Computed values

Calculations on the aqueous cleavage of the Ge-O bond of Ge(OH)2F-OSiH3 (a cluster model of SiGe's oxide) by H3PO4 (3 further explicit waters, etchant at 1 mol/L, associative path) with ωB97M-V/SMD//B3LYP-D4 (remark: this method missed its lab check; the change with temperature is unreliable) yield a Gibbs energy barrier at 80 °C (largest rise from the reactants or any minimum reached first) of 62.2 kJ/mol, a log10 of the Eyring rate per bond in s⁻¹ (80 °C, 1 mol/L of etchant) of 3.7, a Gibbs energy barrier at 160 °C (largest rise from the reactants or any minimum reached first) of 80.7 kJ/mol and a log10 of the Eyring rate per bond in s⁻¹ (160 °C, 1 mol/L of etchant) of 3.2.
With HSE06 ΔSCF on r2SCAN+rVV10 geometries, we obtain for a Si atom (in C3H9Si; bonded to 3 C, and to O of the surface) of reacted SiHMe3 (split into C3H9Si (on O) and H (on Si)) on dehydrated amorphous SiO₂ with strained, exposed Si sites and 1.4 free OH/nm² (surface coverage 0.69 nm⁻²) (remark: its lab check passed, but had no case like this; one small patch, and a learned potential made the glass; the surface is metastable, as it has a lower form; other products may be lower) a core-level Si 2p3/2 binding energy (from the vacuum level of the adsorbate-free surface, calibrated to one measured line) of 106.58 eV and a core-level Si 2p3/2 binding-energy shift (relative to the substrate's own line) of -2.27 eV.
With ωB97M-V//ωB97X-D3(BJ), we obtain for the gas-phase dissociative ionization e⁻ + AsF2 → AsF + F⁺ + 2 e⁻ (remark: not checked against measurements) a thermochemical threshold energy at 0 K of 22.01 eV.
With rev-vdW-DF2//r2SCAN+rVV10, we obtain for the reaction SiH3* + H* → SiH2* + H2(g) (elimination from an adsorbed fragment; the group's H leaves with the other site's H) at two bonded surface atoms (Ge-SiH3 and Ge-H) on otherwise hydrogen-covered silicon (110) surface (surface cell area 1.25 nm²) (remark: not checked against measurements; may be too high, as the path was followed without spin; the path's product lies well above the lowest) a reverse barrier (from the adsorbed products) of 0.39 eV.
With rev-vdW-DF2, we obtain for the SiCl₄ adsorbate on Cu(111) (remark: this method missed its lab check) an adsorption energy (negative if bound) of -0.38 eV and a formation energy (against HCl(g), SiH4(g) and H2(g)) of -3.54 eV.
Calculations on the reaction in water in which peracetic acid oxidizes the Si–Si bond of SiH₂(OH)–SiH(SiH₃)₂ (a molecular model of silicon) (3 extra explicit H2O, [etchant] = 1 M, multistep oxidation pathway) with ωB97M-V/SMD//B3LYP-D4 (remark: this method missed its lab check; the change with temperature is unreliable) yield a Gibbs energy barrier at 80 °C (largest rise from the reactants or any minimum reached first) of 90.6 kJ/mol and a log10 of the Eyring rate per bond in s⁻¹ (80 °C, 1 mol/L of etchant) of -0.5.
Calculations on adsorbed TiHI₃ + adsorbed H → adsorbed TiI₃ + adsorbed H₂ on Al-terminated Al₃Ti(110) with rev-vdW-DF2 (remark: this method puts whole depositions too far uphill) yield a reaction energy (each species adsorbed separately) of 0.52 eV.
With transition-state theory on optB88-vdW//r2SCAN+rVV10, we obtain for the reaction WCl5 → WCl5* (in which the surface's Si-N bond parts) on amorphous Si₃N₄ surface with 4.3 NH₂ nm⁻² and 4.3 NH nm⁻² (surface cell area 1.16 nm², p = 10 Pa) (remark: r2SCAN+rVV10 missed its lab check on sticking probabilities; includes a surface proton's move; its edge-sharing tetrahedra may be unusually reactive; one patch of a glass that a learned potential made; the product can fall back, so it assumes a further step that takes 1 s; the slab has a lower form; with estimated vibrations) a log10 of the net rate per site in s⁻¹, ignoring competing reactions (150 °C) of -6.2, a log10 of the net rate per site in s⁻¹, ignoring competing reactions (250 °C) of -5.1, a log10 of the net rate per site in s⁻¹, ignoring competing reactions (350 °C) of -4.3 and a log10 of the net rate per site in s⁻¹, ignoring competing reactions (450 °C) of -3.9.